rutile TiO₂ with 2 Ti replaced by La and 1 oxygen vacancy in a supercell of 16 formula units, lowest-energy arrangement identified, zero stress, space group P1, ideal rutile cell setting with a ≤ b; r2SCAN+rVV10 (remark: this method missed its lab check; the rutile cell is partly reconstructed; the rutile cell can't hold a distortion that may lower it; another form of the cell is lower in this method; the cell is polar, so this may be a frozen ferroelectric's response; undoped rutile TiO2 comes out much too soft); soft-mode frequency ω_s in the c direction 84 cm^-1; fractional soft-mode contribution to ε_ion along b 0.24; fraction of the c-axis ionic permittivity due to the soft mode 0.19